Simulation summary

According to r2SCAN meta-GGA, Ti2Co6NiSi3 in P-3m1 has a largest atomic magnetic moment of 1.43 μ_B, a saturation magnetization of 0.65 T, an abs(P(E<sub>F</sub>)) of 3 % and an energy of the lowest non-ferromagnetic order relative to the ferromagnetic state of 52 meV per magnetic atom.